Simulation summary

amorphous ternary oxide containing indium and zinc in a mole ratio of 1 to 5, O atom (bonded to 4 Zn; 3.00 Å from the defect) at an O vacancy holding two H (charge +2; as one H on metal and a hydroxyl; the missing O was bonded to 4 Zn; nearest metals Zn at 1.9 Å, Zn at 2.0 Å, Zn at 2.2 Å, Zn at 2.4 Å and Zn at 2.7 Å) by HSE06 on r²SCAN geometries (remark: such values missed their lab check; a learned potential made the glass) -> C_Q(¹⁷O) -3.58 MHz
pristine β-Si3N4(0001), Si atom (in H2ISi; bonded to 2 H and I, and to N of the surface) of reacted SiH2I2 (split into H2ISi (on N and Si) and I (on Si)), surface concentration Γ = 0.67 nm⁻² by r²SCAN ΔSCF on r²SCAN+rVV10 geometries (remark: not checked against measurements; the surface is metastable, as it has a lower form; other products may be lower) -> Si 2p3/2 CLS (reference: Si bonded to 2 H and 2 I in SiH2I2 gas) -0.76 eV, silicon 2p3/2 binding-energy shift due to initial-state effects, relative to Si bonded to 2 H and 2 I in an isolated SiH2I2 molecule 0.26 eV, screening part of the silicon 2p3/2 core-level shift measured from Si with 2 H and 2 I bonded neighbours in SiH2I2 vapour -1.02 eV
disilicon dinitride oxide (Si2N2O), Si primary knock-on atom (PKA), sinoite-type, c < b < a setting, N_3O_1 site, 200-atom supercell, 0 K, PKA directed ~3° from a back-bond direction pointing away from that neighbour, 68° from a nearest-neighbour bond direction, 81° to the c axis, impact parameter 1.6 Å to the N atom 0.7 Å ahead by r²SCAN molecular dynamics -> greatest distance of the primary recoil atom from its original site for an initial kinetic energy of 11.9 eV 1.97 Å, greatest distance of the primary recoil atom from its original site for an initial kinetic energy of 14.3 eV 2.21 Å, greatest distance of the primary recoil atom from its original site for an initial kinetic energy of 17.2 eV 2.53 Å, greatest distance of the primary recoil atom from its original site for an initial kinetic energy of 18.8 eV 2.73 Å, greatest distance of the primary recoil atom from its original site for an initial kinetic energy of 20.6 eV 3.04 Å, greatest distance of the primary recoil atom from its original site for an initial kinetic energy of 22.6 eV 3.47 Å
amorphous In-Ga-Zn oxide (In:Ga:Zn = 1:3:6), O atom (neighbours Ga at 1.84 Å (which has 4 O), Ga at 1.89 Å (4 O), Zn at 2.01 Å (5 O)), defect-free, quenched sample 5, 1 eV broadening, energy scale calibrated to ZnO's measured peak by LAK with a full core hole on r²SCAN geometries (remark: such values missed their lab check; a learned potential made the glass) -> onset energy of the oxygen K-edge NEXAFS spectrum at the 0.25 Mb level 532.19 eV, center of mass of the O K-edge XAS spectrum between 528 and 548 eV 538.54 eV, position of the 1st of 3 absorption peaks at the O K edge 536.2 eV, O K-edge photoabsorption peak location (no. 2 of 3) 537.9 eV, E_peak (O K-edge absorption, peak 3 of 3) 542.2 eV